DFT results

Calculations on marcasite-type FeSe2 with r²SCAN yield a phonon free energy Fph(50 K) of 41 meV atom⁻¹, a phonon free energy Fph(100 K) of 39 meV atom⁻¹, a phonon free energy Fph(200 K) of 27 meV atom⁻¹, a phonon free energy Fph(298 K) of 5 meV atom⁻¹, a phonon free energy Fph(600 K) of -105 meV atom⁻¹ and a phonon free energy Fph(1000 K) of -310 meV atom⁻¹.

With r²SCAN, we obtain for MAX-phase Ti2GeC a minimum Ti–C interatomic distance of 2.12 angstrom and a minimum Ti–Ge interatomic distance of 2.73 angstrom.

Calculations on n-type conduction in Ag2VO2(PO4) (C2/m, No. 12) with HSE06 with spin–orbit coupling yield a 600 K Seebeck coefficient when doped to 1e+18 carriers per cubic centimeter of -792 uV/K, a 600 K Seebeck coefficient when doped to 1e+19 carriers per cubic centimeter of -594 uV/K, a 600 K Seebeck coefficient when doped to 1e+20 carriers per cubic centimeter of -395 uV/K and a 600 K Seebeck coefficient when doped to 1e+21 carriers per cubic centimeter of -192 uV/K.

With r²SCAN, we obtain for CaSnO3 (Pnma) an O rms displacement ⟨u²⟩^(1/2) per Cartesian component at 0 K of 5.7 pm, an O rms displacement ⟨u²⟩^(1/2) per Cartesian component at 300 K of 8.1 pm, a Ca rms displacement ⟨u²⟩^(1/2) per Cartesian component at 0 K of 4.8 pm, a Ca rms displacement ⟨u²⟩^(1/2) per Cartesian component at 300 K of 8.0 pm, a Sn rms displacement ⟨u²⟩^(1/2) per Cartesian component at 0 K of 2.9 pm and a Sn rms displacement ⟨u²⟩^(1/2) per Cartesian component at 300 K of 5.3 pm.